DFT results

[MS-PBEl] tetragonal intermetallic La2Pd4GaAl3 (P-4m2, no. 115), uniaxially strained by -1.2% along [001]: density of states within about 0.2 eV of the Fermi level = 0.641 states/eV per atom, energy relative to the unstrained cell = 0.380 meV/atom, uniaxial stress, positive in tension = -0.631 GPa
[DFT-LDA] tetragonal Mg3Sn2ZnO6 (magnesium tin zinc oxide) (P4mm, no. 99): mean electron mass = 0.36 m_e
[DFT (r2SCAN)] rhombohedral ScZrP2 (scandium zirconium phosphide) (R-3m, no. 166): volume = 18.6 Å³/atom
[optB88-vdW] rhombohedral Zn2Cd2SSe3 (R3m, no. 160): hole mass (harmonic mean over directions) = 0.241 m_e
[DFT (PBEsol)] hexagonal intermetallic Co3Ni (P-6m2, no. 187), P = 16 GPa: change in volume = -5.590 %
[vdW-DF-cx] NaS (Cmce): hole mass (harmonic mean over directions) = 1.540 m_e
[DFT (r2SCAN)] tetragonal intermetallic Ta8Ru3Zn (P4/mmm, no. 123), P = 12 GPa: density of states within about 0.4 eV of the Fermi level = 0.675 states/eV per atom
[DFT (r2SCAN)] tetragonal intermetallic Eu2Au10AlGa (P-4m2, no. 115), lattice parameters set to Ca2Au10AlGa values: density of states within about 0.4 eV of the Fermi level = 1.124 states/eV per atom, spin polarisation near the Fermi level = 71.95 %, largest spin moment on one atom = 6.455 μB
[DFT-LDA] Ba2CaSb2 (P-3m1): volume = 38.1 Å³/atom
[hybrid DFT (HSE06)] trigonal intermetallic Au5Sn4Bi (P3m1, no. 156): energy of formation = 0.01 eV/atom
[hybrid DFT (HSE06)] Na3AuTe2 (I4132), +3.6% uniaxial strain along [111], other dimensions held: calculated smallest direct gap = 2.862 eV, energy relative to the unstrained cell = 3.064 meV/atom, uniaxial stress, positive in tension = 0.963 GPa
[DFT (r2SCAN)] monoclinic SnReTeS2Se (Cm, no. 8), biaxially strained by +1.5% in the (010) plane: longest distance from S to its first shell of neighbours = 2.572 Å, strain normal to the (010) plane = -0.388 %
[hybrid DFT (HSE06)] tetragonal Ti2Zr2O (titanium zirconium oxide) (P4/mmm, no. 123): density of states within about 0.2 eV of the Fermi level = 0.581 states/eV per atom
[M06-SX] rhombohedral InCuSi2O6 (R3, no. 146), biaxially strained by -0.5% in the (0001) plane: calculated band gap = 2.96 eV
[DFT (r2SCAN)] SiO2 (P21/c): hole mass (harmonic mean over directions) = 3.053 m_e
[SevenNet-0 (machine-learned potential)] rhombohedral NiZrO3 (nickel zirconium oxide) (R-3, no. 148): bulk modulus = 136 GPa
[DFT (PBEsol)] Lu2Ir5B4 (Fmmm): density of states within about 0.4 eV of the Fermi level = 0.263 states/eV per atom, shear modulus (Hill average) = 117.9 GPa, Young's modulus (Hill average) = 303.3 GPa, Poisson's ratio (Hill average) = 0.286, longitudinal speed of sound in a polycrystal = 5.061 km/s, transverse speed of sound in a polycrystal = 2.769 km/s
[DFT (r2SCAN)] tetragonal intermetallic NiIn5 (I4/mcm, no. 140), biaxially strained by +0.75% in the (001) plane: strain normal to the (001) plane = -0.670 %
[SOGGA11] trigonal YHfTaO6 (yttrium hafnium tantalum oxide) (P-31c, no. 163): energy of formation = -3.04 eV/atom
[MACE-MPA-0 (machine-learned potential)] rhombohedral BiGa2FeO6 (bismuth gallium iron oxide) (R3, no. 146), lattice parameters set to BiIn2FeO6 values (remark: doubtful): shear modulus (Hill average) = 28.75 GPa, Young's modulus (Hill average) = 78.78 GPa, Poisson's ratio (Hill average) = 0.370, longitudinal speed of sound in a polycrystal = 4.753 km/s, transverse speed of sound in a polycrystal = 2.157 km/s, elastic Debye temperature = 304.5 K
[OFR2] orthorhombic RuCrSb2 (ruthenium chromium antimonide) (Pmc2_1, no. 26), up-up-down-down spin configuration: density of states within about 0.4 eV of the Fermi level = 0.621 states/eV per atom, largest spin moment on one atom = 2.918 μB
[SOGGA] WC-type RuB: density of states within about 0.2 eV of the Fermi level = 0.263 states/eV per atom, mean Fermi velocity = 6.827 10⁵ m/s
[HSE06+BSE] quartz-type GeO2, uniaxially strained by +0.75% along [1-100]: binding energy of the lowest direct exciton = 0.769 eV, refractive index at 589 nm with excitons = 1.771; vs experiment: unstrained GeO2 (quartz, P3121): refractive index 1.735
[evGW0@r2SCAN] Na2HgSnCl6 (R3): calculated band gap = 3.37 eV